Calculated properties

| Formula | Space group | Method | K0 [GPa] |
|---|---|---|---|
| ReTi2B2 | P4/mbm | r²SCAN | 263 |